| Crystal | Case | Method | Remark | (+2/0) charge-transition level measured from the valence-band top of bixbyite In2O3 [eV] |
|---|---|---|---|---|
| complex of one oxygen vacancy and 2 additional hydrogen atoms near the boundary between an amorphous Al2O3 film and bixbyite-phase In2O3(001) | 2.4 Å from interface 1, on the bixbyite In2O3 side | r2SCAN | one site in one model; one charge is only metastable; the same calculation in HSE06 missed its lab check | 2.55 |